First-principles data

Task: estimate the r2SCAN result for Ta₃Al₂C (space group P4₁32).
Answer: unit-cell parameter a 7.058 Å